DFT results

crystal	symmetry	system	method	remark	result
UFe2B6	Immm	neutral B vacancy, site 4h at 0 0.14 0.5, B-rich	r2SCAN	-	formation energy E_f 1.55 eV
monoclinic Ba₅Ru₂O₉(O₂)	C2/c, #15	(010) surface plane, terminated by Ba (out of Ba₃Ru₂) over O, 4 O, Ba₂Ru₂ (out of Ba₃Ru₂) and 2 O	r2SCAN	-	direction-averaged surface stress (tensile positive) 0.3 N/m
(101)-oriented tetragonal Sr₂LaPt surface	P4/nmm, #129	terminated by a half layer of Sr over Pt	r2SCAN	-	work function φ 2.71 eV
tetragonal Zn₂SeS	P4̄m2, #115	nitrogen on the sulfur site (N_S), growth conditions giving the lowest defect formation energy	r²SCAN with HSE06 band edges	-	formation energy E_f of the defect with charge +1 for a Fermi level at the top of the valence band 3.12 eV; formation energy E_f of the defect with charge 0 for a Fermi level at the top of the valence band 2.90 eV; formation energy E_f of the defect with charge -1 for a Fermi level at the top of the valence band 3.00 eV
orthorhombic NH₄CsF₂	Pnma, #62	hydrogen interstitial (Hᵢ)	r²SCAN with HSE06 band edges	-	(+1/-1) charge transition level above the VBM 5.35 eV; (+1/-1) charge transition level below the CBM 2.37 eV
monoclinic RbAg₃S₂	C2/m, #12	barium on the rubidium site (Ba_Rb), growth conditions giving the lowest defect formation energy	r²SCAN with HSE06 band edges	-	ΔHf (EF = E_VBM + Eg/2) 0.51 eV
YAM (yttrium aluminium monoclinic)	-	aluminum interstitial (Alᵢ)	r²SCAN with HSE06 band edges	further charges may be stable	(+3/+1) charge transition level above the VBM 4.27 eV; (+3/+1) charge transition level below the CBM 1.76 eV
(Y₀.₆₅Sc₀.₃₅)₂Si₂O₇	C2/m, #12	random substitutional alloy	HSE06	The cell didn't keep the structure that is given, since the atoms of one kind of site moved 0.11 Å together, so its values are those of a distorted form	calculated electronic band gap Eg with SOC included 6.55 eV; calculated direct band gap 6.64 eV
cubic MnTiF₆ (manganese fluorotitanate)	Fm3̄m, #225	(110) surface plane, terminated by 2 F over MnTiF₂, from the bulk band edges	r²SCAN+U	-	ionization potential 7.65 eV
rhombohedral Ag₂NpI₆	R3, #146	-	r²SCAN+rVV10	-	formation enthalpy -0.74 eV/atom
Ta₄AlC₃ MAX phase	-	neutral carbon vacancy defect (Vac_C), lattice site 2a (0 0 0), μ_C at the C-rich limit	r2SCAN	-	E_f (unrelaxed) 0.85 eV; change in total magnetization 0.0 μ_B
zinc-blende gallium monophosphide	-	hydrogen in an interstitial position (Hᵢ)	HSE06	shallow levels aren't counted	most positive stable charge state 1 e; minimum stable defect charge q -1 e
ZnZrNb2O8	P2	Nb vacancy, site 1d at 0.5 0.89 0.5	HSE06	further charges may be stable	(+3/0) charge transition level above the VBM 1.00 eV; (+3/0) charge transition level below the CBM 3.86 eV; acceptor ionization energy (0/-1) 1.94 eV; (0/-1) charge transition level below the CBM 2.91 eV; (-1/-5) charge transition level above the VBM 2.30 eV; (-1/-5) charge transition level below the CBM 2.56 eV
anatase titanium(IV) oxide	-	Cᵢ migration, charge state +4	r2SCAN	-	three-dimensional migration energy 1.41 eV
lonsdaleite elemental silicon	-	substitutional nitrogen (N_Si), growth conditions giving the lowest defect formation energy	r²SCAN with HSE06 band edges	-	ΔHf (EF = E_VBM + Eg/2) 3.83 eV
(101)-oriented tetragonal Y₃RuPd₂ surface	P4/mmm, #123	terminated by YPd over YRu	r2SCAN	-	direction-averaged surface stress (tensile positive) 0.9 N/m
γ-trisilicon tetranitride	-	phosphorus on the nitrogen site (P_N)	HSE06	further charges may be stable	(-1/-2) charge transition level above the VBM 4.49 eV; (-1/-2) charge transition level below the CBM 0.26 eV
(100)-oriented tetragonal BaHfN₂ surface	P4/nmm, #129	terminated by BaHfN₂ over BaHfN₂, from the bulk band edges	r2SCAN	-	ionization potential 2.93 eV
(103)-oriented tetragonal Th₂N₂Te surface	I4/mmm, #139	terminated by N over Th₂Te	r2SCAN	-	surface relaxation Δz of the outer N atoms (relative to the slab center, outward positive) -0.10 Å
PbTeS (S fraction 0.114)	Fm3̄m, #225	random substitutional alloy	HSE06	-	calculated bowing parameter b of the energy gap 0.16 eV
double perovskite Sr₂NdTaO₆	-	titanium on the tantalum site (Ti_Ta)	r²SCAN with HSE06 band edges	further charges may be stable	number of unpaired spins in charge state +1 0.00; number of unpaired spins in charge state 0 1; number of unpaired spins in charge state -1 0.00; number of unpaired spins in charge state -2 1
Hf3GeO8	P-43m	N on O's site, site 4e at 0.2 0.2 0.2, in the growth that favours it most	r²SCAN with HSE06 band edges	further charges may be stable	ΔHf (EF = E_VBM + Eg/2) 1.80 eV
(101̄1)-oriented rhombohedral Rb₄CdBr₆ surface	R3̄c, #167	terminated by Br over 2 Rb, from the bulk band edges	r²SCAN+rVV10	-	EA 1.98 eV
CsTmZnTe3	Cmcm	(010) surface, ending in half a plane of Cs over half a plane of Cs and 2 Te	r²SCAN+rVV10	4f levels left out	direction-averaged surface stress (tensile positive) 0.0 N/m